Simulation summary

- Zr$_{3}$Si$_{5}$ in P$\bar{6}$2m, no. 189: MACE-MPA-0 (machine-learned potential) c$_{44}$ 106.6 GPa, ν$_{VRH}$ 0.249, polycrystalline longitudinal elastic wave velocity v$_{l}$ 7.167 km/s, S-wave velocity of the polycrystalline material 4.141 km/s, Debye temperature from elastic constants 535.5 K
- Ag$_{3}$Si$_{2}$ in R$\bar{3}$m, no. 166: MS-PBEl density of states within about 0.2 eV of the Fermi energy 0.287 states/eV per atom
- ScInBiO$_{2}$ in I4mm, no. 107, -1.2% (001) biaxial strain: DFT (r2SCAN) mean atomic volume 18 A^3/atom
- ordered Hg$_{0.25}$Zn$_{0.75}$S$_{0.25}$Te$_{0.75}$ in R3m, no. 160: HISS calculated smallest direct gap 0.869 eV
- Mo$_{3}$Rh$_{2}$Cu$_{3}$ in Amm2, no. 38: DFT (r2SCAN) density of states within about 0.2 eV of the Fermi energy 1.008 states/eV per atom
- Cd$_{2}$HfSnO$_{6}$ in R3, no. 146, +1.5% (0001) biaxial strain: optB88-vdW calculated VBM–CBM gap 1.9 eV
- ordered Sn$_{0.625}$Si$_{0.375}$ in Cm, no. 8: revPBE0 calculated smallest direct gap 1.049 eV
- Pt$_{4}$Al$_{3}$Sn$_{5}$ in P$\bar{4}$3m, no. 215: TPSS calculated VBM–CBM gap 0.0 eV
- stannite Ag$_{2}$ZnSnS$_{4}$: BEEF-vdW mean atomic volume 24 A^3/atom
- TaRuAl in Imma, no. 74: DFT-PBEsol density of states within about 0.2 eV of the Fermi energy 1.079 states/eV per atom, VRH shear modulus G 86.25 GPa, Young's modulus (Voigt–Reuss–Hill average) 229.3 GPa, ν$_{VRH}$ 0.329, polycrystalline longitudinal elastic wave velocity v$_{l}$ 5.452 km/s, S-wave velocity of the polycrystalline material 2.751 km/s
- Na$_{4}$Ni$_{5}$Pd in Cm, no. 8: SOGGA formation energy per atom 0.5 eV/atom
- FrLiHgS$_{2}$ in I$\bar{4}$m2, no. 119: r2SCAN+D3(BJ) (remark: without LO-TO splitting) maximum zone-center phonon frequency (no LO-TO splitting) 302 cm⁻¹
- ScMo2B4 in Immm: hybrid DFT (HSE06) (remark: without LO-TO splitting) maximum zone-center phonon frequency (no LO-TO splitting) 745 cm⁻¹
- A15 V$_{3}$Ge in Pm$\bar{3}$n, no. 223, -1.5% strain applied along the [001] axis: rVV10 density of states within about 0.2 eV of the Fermi energy 1.525 states/eV per atom, E$_{strain}$ 1.480 meV atom⁻¹, σ$_{uniaxial}$ (tensile > 0) -2.644 GPa
- Co$_{2}$NiCu$_{3}$Sn$_{6}$ in R$\bar{3}$, no. 148, pressure: 8 GPa: DFT-PBEsol mean atomic volume 16 A^3/atom
- FrCs$_{2}$I$_{3}$Br$_{6}$ in C2/m, no. 12: r2SCAN+D4 average electron effective mass 0.83 m0